Calculations on gaseous Ti(C8H14NO2)2(NEt2)2 (C8H14NO2 has SMILES COCCN=C(C)C=C(C)[O-]) (from the crystal with space group P21/c, Z = 4 per primitive cell, hypothetical packing taken from the Zr analogue) with r2SCAN on an unrelaxed geometry taken from a crystal yield an energy of the S = 1 state relative to the S = 0 state of 153 kJ/mol.

Calculations on gaseous Mo(iPr-amd)(C5Me5)(C3H9NSi) (C3H9NSi has SMILES C[Si](C)(C)[N-2]) (from the crystal structure (P21/c, Z = 8, primitive cell)) with r2SCAN on an unrelaxed geometry taken from a crystal yield an energy of the S = 1 state relative to the S = 0 state of 142 kJ/mol.